We ran r²SCAN+rVV10 on TiO₂ (rutile) (film orientation: (111), biaxial strain: -0.5%, SG: C2/m) (remark: not checked against measurements) and found that its average length of the bonds to titanium is 1.951 angstrom, its minimum Ti bond distance d_min is 1.941 angstrom, its CN_eff(Ti) is 6, its max. Ti displacement from ideal site is 0.00 angstrom and its max. O displacement from ideal site is 0.01 angstrom.